Simulation summary

* monoclinic HfO2 (space group P2_1/c), Y substitutional on Hf, charge -1, atom: Hf with 7 O at 2.03 to 2.25 Å, 3.3 Å from the defect: r2SCAN ground-state q_Bader(Hf) 2.64 e, Δq_Bader(Hf) relative to the pristine bulk -0.01 e